Calculated properties

| compound | symmetry | system | method | remark | EA [eV] |
|---|---|---|---|---|---|
| ordered HfSe₀.₇₅S₁.₂₅ | Cm | sheet, 2 layers thick | BLYP | doubtful | 4.94 |